Simulation summary

1. Cs3HoY2S6 (C2/m): HSE06 (remark: 4f levels left out) theoretical least direct gap 3.38 eV
2. Cs2AgAmBr6 (Fm-3m): r2SCAN+rVV10 electron effective mass 7.20 electron masses
3. Tl2CuHgBr6 (C2/m): r2SCAN+U+rVV10 mean Bader charge (Tl) 0.72 e, mean Bader charge (Cu) 0.79 e, mean Bader charge (Hg) 0.70 e, mean Bader charge (Br) -0.49 e
4. TbPuPBr2 (P3m1): r2SCAN+rVV10 spin polarisation of current -72 %
5. MgPt2 (Pnma): r2SCAN field gradient Vzz (Mg) -0.67 ×10²¹ V/m², field gradient's asymmetry (Mg) 0.43, quadrupole coupling size (Mg) 3.25 MHz, highest NQR line (Mg) 0.942 MHz
6. CeRuIn (C2/m): r2SCAN permittivity at 633 nm (ε1) 5.8, permittivity at 633 nm (ε2) 18
7. matlockite PbClF: r2SCAN theoretical least direct gap slope with log volume -1.61 eV, hydrostatic bulk modulus 53.7 GPa
8. CaCeAg2Br8 (P2/m): r2SCAN+rVV10 theoretical band gap 0.31 eV